Crystal  Space group  System  Method  Remark  Principal ⁵⁷Fe hyperfine value (smallest in size) [MHz]  Principal ⁵⁷Fe hyperfine value (middle in size) [MHz]  Principal ⁵⁷Fe hyperfine value (largest in size) [MHz]  Core-polarization part of the isotropic ⁵⁷Fe hyperfine coupling [MHz]
wurtzite GaN  P63mc  Fe on Ga's site next to interstitial N, charge +2, spin 2, about C1 symmetry, nucleus: Fe with 5 N at 1.93 to 2.04 Å, part of the defect and with the most spin  HSE  transition-metal guests' couplings missed their lab check; may be spin-contaminated; the orbital term is left out, and may be large  -7.04  -11.6  -14.9  -31.1